Computed values

## La3ScO6 (R-3), neutral Sc vacancy defect (Vac_Sc) (site 1 of 2), 40-site supercell
r²SCAN results
net spin moment of the cell: 3 μB
largest spin moment on one atom: 0.248 μB